First-principles data

## ordered Ta0.75Nb0.25Cr2 (space group P3m1, trigonal)
PBEsol results
mean atomic volume: 13.5 A^3/atom